Crystal	Space group	Method	Remark	Formation energy [eV/atom]	observed
Nb₂TiMoS₈	Pm, monoclinic	DFT (PBE)	-	-0.9	-
HfZrN₂I₂	R3m, rhombohedral	r²SCAN+rVV10	doubtful: it includes the strain energy of another functional's geometry	-1.8	-
InGa₃PBi₃	R3m, rhombohedral	PET-OMAD-S (machine-learned potential)	-	0.0	-
Mg₄SnGeSi₂N₈	P1, triclinic	r²SCAN+D3(BJ)-ATM	doubtful: it includes the strain energy of another functional's geometry	-1.0	-
ScInSi₂O₇	C2, monoclinic	DFT (PBEsol)	-	-2.8	-
InGaBi₂	P4̄m2, tetragonal	DFT (PBEsol)	-	0.0	-
In₂GaAlSb₃As	Amm2, orthorhombic	MACE-MPA-0 (machine-learned potential)	-	-0.2	-
TiW₃	C2/m, monoclinic	PET-OMAD-S (machine-learned potential)	-	-0.1	-
W3Mo2	Fmmm	DFT (PBEsol)	-	0.0	-
HfTiN	Pmn2₁, orthorhombic	PET-OMat-S (machine-learned potential)	-	-1.3	-
YAl3P2N2	Cm	DFT (PBEsol)	-	-0.9	-
δ′-NbN	P63/mmc	DFT-LDA	doubtful: it includes the strain energy of another functional's geometry	-1.5	NbN (hexagonal): formation enthalpy -55.9 kcal/mol (298 K)